We ran HSE06 ΔSCF on r²SCAN+rVV10 geometries on a surface Hf atom (bonded to 5 O, and to Cl of the adsorbate; 0.8 Å below the adsorbate-free surface's top heavy atom; one of 2 alike) beside intact adsorbed TiCl4 on pristine (001) facet of m-HfO2 (coverage 0.95 × 10¹⁴ cm⁻²) (remark: its lab check passed, but had no case like this; the surface is metastable, as it has a lower form; at best metastable, as a reacted form is lower; less sure for a transition metal in a compound) and found that its ΔEB(Hf 4f7/2) relative to the substrate line is -0.03 eV.